Calculated properties

baddeleyite-type hafnia, substitutional aluminum impurity at the hafnium site (Al_Hf), M_tot = 1 μ_B at q = 0, M_tot = 0 μ_B at q = -1 / DD-r2SCAN (remark: the same atoms are lower as another defect; the host also self-traps holes; such values missed their lab check) / vertical hole photoionization energy of the defect in charge state 0: 2.88 eV